Simulation summary

HSE06 hybrid DFT run on TlAs4O6I (space group P6/mmm, hexagonal) finished: computed direct gap Eg^dir = 4.25 eV
r2SCAN meta-GGA run on Ca11La7Os2 (space group Amm2, orthorhombic) finished: computed band gap = 0.0 eV